Computed values

| crystal | space group | system | theory | remark | result |
|---|---|---|---|---|---|
| low cordierite Mg₂Al₄Si₅O₁₈ | - | neutral Al vacancy (site 2 of 2), 58-atom cell | LDA | - | total spin moment per cell 2.998 μB; largest atomic spin magnetic moment 0.642 μB |
| Co₃NiAl₄ | No. 123 | neutral Al vacancy (next to 8 Co), 32-atom cell | PBEsol | doubtful | total spin moment per cell 0.001 μB |
| Ba₂CrNbO₆ | No. 225 | neutral O vacancy, 40-atom cell | r2SCAN+rVV10 | not the ground state | total spin moment per cell 12 μB; largest atomic spin magnetic moment 2.896 μB |
| GaAl2AsSb2 | P3m1 | S substituting for As (next to 4 Al), 1 in 8 | PBEsol | doubtful | total spin moment per cell 0.004 μB; largest atomic spin magnetic moment 0.000 μB |
| K3InCl6 | R-3 | neutral K vacancy (site 2 of 2), 30-atom cell | PBEsol | - | total spin moment per cell 1 μB; largest atomic spin magnetic moment 0.126 μB |
| CsLiMgS₂ | No. 12 | neutral Cs vacancy, 30-atom cell | r2SCAN | - | total spin moment per cell 1 μB; largest atomic spin magnetic moment 0.111 μB |
| Bi₃InSe₆ | No. 11 | substitutional Cd on the Bi site (site 1 of 3), 16.7% Cd | r2SCAN+D4 | doubtful | total spin moment per cell 0.397 μB; largest atomic spin magnetic moment 0.091 μB |
| BaTiF₅ | No. 15 | neutral F vacancy (site 2 of 3), 42-atom cell | PBEsol | - | total spin moment per cell 7 μB; largest atomic spin magnetic moment 1.005 μB |
| InGaS3 | P61 | V substituting for Ga, 1 in 6 | MS0 | - | total spin moment per cell 2 μB; largest atomic spin magnetic moment 1.825 μB |
| cubic Y2O3 | Ia-3 | Nb substituting for Y (site 1 of 2), 1 in 16 | TASK | - | total spin moment per cell 2.002 μB; largest atomic spin magnetic moment 1.549 μB |
| chalcopyrite-type zinc silicon diphosphide | - | substitutional Ru on the Zn site, 10% Ru | SCAN+rVV10 | - | total spin moment per cell 1.999 μB; largest atomic spin magnetic moment 0.936 μB |
| V₄HfTiO₁₀ | No. 38 | neutral O vacancy (next to 1 Hf and 2 V), 48-atom cell | r2SCAN | doubtful: two programs disagree under PBEsol | total spin moment per cell 24 μB |